Simulation summary

## monoclinic YCuSe$_2$ (C2/m, monoclinic), absolute temperature 300 K
r²SCAN results
frequency below which heat is carried (50%): 34 cm-1
frequency below which heat is carried (90%): 78 cm-1

## Ho$_2$Sn$_2$O$_7$ pyrochlore, absolute temperature 300 K
r²SCAN results
frequency below which heat is carried (50%): 48 cm-1
frequency below which heat is carried (90%): 220 cm-1

## triclinic Fe$_{14}$O$_{15}$ (P$\bar{1}$, triclinic), absolute temperature 300 K
r²SCAN+U results
frequency below which heat is carried (50%): 67 cm-1
frequency below which heat is carried (90%): 167 cm-1

## rhombohedral rubidium neodymium telluride (RbNdTe₂) (R3̄m, No. 166), T = 300 K
r²SCAN+rVV10 results
frequency below which heat is carried (50%): 48 cm-1
frequency below which heat is carried (90%): 90 cm-1

## orthorhombic GeSi (Pmma, orthorhombic), absolute temperature 600 K
r²SCAN results
frequency below which heat is carried (50%): 67 cm-1
frequency below which heat is carried (90%): 158 cm-1

## delafossite CuScO2 (R-3m), at 600 K
r²SCAN results
frequency below which heat is carried (50%): 75 cm-1
frequency below which heat is carried (90%): 277 cm-1

## CaGeO$_3$ garnet, absolute temperature 600 K
r²SCAN results
frequency below which heat is carried (50%): 62 cm-1
frequency below which heat is carried (90%): 151 cm-1

## tetragonal CrSnVO$_6$ (P4$_2$nm, tetragonal), absolute temperature 300 K
r²SCAN+U results
frequency below which heat is carried (50%): 73 cm-1
frequency below which heat is carried (90%): 240 cm-1

## monoclinic Sr$_2$P$_2$S$_6$ (P2$_1$/c, monoclinic), absolute temperature 600 K
r²SCAN results
frequency below which heat is carried (50%): 34 cm-1
frequency below which heat is carried (90%): 75 cm-1

## filled skutterudite CeOs$_4$P$_{12}$, absolute temperature 300 K
r²SCAN results
frequency below which heat is carried (50%): 56 cm-1
frequency below which heat is carried (90%): 145 cm-1

## half-Heusler TaRuSb, absolute temperature 600 K
r²SCAN results
frequency below which heat is carried (50%): 77 cm-1
frequency below which heat is carried (90%): 156 cm-1

## CaMn2Sb2 (P-3m1), at 300 K
r²SCAN+rVV10 results
frequency below which heat is carried (50%): 52 cm-1
frequency below which heat is carried (90%): 93 cm-1

## SrCuCrS3 (P21/m), at 600 K
r²SCAN results
frequency below which heat is carried (50%): 45 cm-1
frequency below which heat is carried (90%): 169 cm-1

## HfNBr (Pmmn), at 600 K
r²SCAN+rVV10 results
frequency below which heat is carried (50%): 89 cm-1
frequency below which heat is carried (90%): 514 cm-1

## Ba3UVS6 (R-3c), at 300 K
r²SCAN+rVV10 results
frequency below which heat is carried (50%): 35 cm-1
frequency below which heat is carried (90%): 96 cm-1

## rhombohedral LaZnPO (R$\bar{3}$m, rhombohedral), absolute temperature 300 K
r²SCAN results
frequency below which heat is carried (50%): 52 cm-1
frequency below which heat is carried (90%): 115 cm-1

## triclinic BaAg$_2$ZnF$_8$ (P$\bar{1}$, triclinic), absolute temperature 300 K
r²SCAN results
frequency below which heat is carried (50%): 39 cm-1
frequency below which heat is carried (90%): 153 cm-1

## PbSb2O6 (P-31m), at 600 K
r²SCAN results
frequency below which heat is carried (50%): 106 cm-1
frequency below which heat is carried (90%): 324 cm-1

## monazite-type YPO$_4$, absolute temperature 600 K
r²SCAN results
frequency below which heat is carried (50%): 80 cm-1
frequency below which heat is carried (90%): 495 cm-1

## monoclinic Ca$_2$TeO$_5$ (C2/c, monoclinic), absolute temperature 600 K
r²SCAN results
frequency below which heat is carried (50%): 70 cm-1
frequency below which heat is carried (90%): 335 cm-1

## monoclinic Mg$_2$CdO$_3$ (Cc, monoclinic), absolute temperature 300 K
r²SCAN results
frequency below which heat is carried (50%): 55 cm-1
frequency below which heat is carried (90%): 236 cm-1

## cubic MgZrIrIn (F$\bar{4}$3m, cubic), absolute temperature 600 K
r²SCAN results
frequency below which heat is carried (50%): 58 cm-1
frequency below which heat is carried (90%): 123 cm-1

## cubic Ca$_4$As$_2$Te (Fd$\bar{3}$m, cubic), absolute temperature 300 K
r²SCAN+rVV10 results
frequency below which heat is carried (50%): 38 cm-1
frequency below which heat is carried (90%): 105 cm-1

## monoclinic BiNi$_2$BP$_2$O$_{10}$ (P2$_1$/m, monoclinic), absolute temperature 600 K
r²SCAN+U results
frequency below which heat is carried (50%): 52 cm-1
frequency below which heat is carried (90%): 285 cm-1

## orthorhombic BaGe$_6$N$_8$ (Imm2, orthorhombic), absolute temperature 300 K
r²SCAN results
frequency below which heat is carried (50%): 60 cm-1
frequency below which heat is carried (90%): 220 cm-1

## orthorhombic SrCa$_3$Te$_4$ (Cmmm, orthorhombic), absolute temperature 300 K
r²SCAN+rVV10 results
frequency below which heat is carried (50%): 45 cm-1
frequency below which heat is carried (90%): 90 cm-1

## hexagonal CuAuAl$_2$O$_4$ (P$\bar{6}$m2, hexagonal), absolute temperature 300 K
r²SCAN results
frequency below which heat is carried (50%): 127 cm-1
frequency below which heat is carried (90%): 385 cm-1

## triclinic La$_4$Cu$_6$MnS$_{10}$ (P$\bar{1}$, triclinic), absolute temperature 300 K
r²SCAN results
frequency below which heat is carried (50%): 34 cm-1
frequency below which heat is carried (90%): 101 cm-1

## Mg14NiVO16 (P4/mmm), at 300 K
r²SCAN+U results
frequency below which heat is carried (50%): 93 cm-1
frequency below which heat is carried (90%): 321 cm-1

## monoclinic Sr$_3$Zn$_2$P$_4$ (C2/m, monoclinic), absolute temperature 600 K
r²SCAN results
frequency below which heat is carried (50%): 54 cm-1
frequency below which heat is carried (90%): 134 cm-1

## La4Ga6O15 (Ima2), at 300 K
r²SCAN results
frequency below which heat is carried (50%): 48 cm-1
frequency below which heat is carried (90%): 264 cm-1

## monoclinic K$_2$B$_2$S$_7$ (C2/c, monoclinic), absolute temperature 300 K
r²SCAN results
frequency below which heat is carried (50%): 36 cm-1
frequency below which heat is carried (90%): 163 cm-1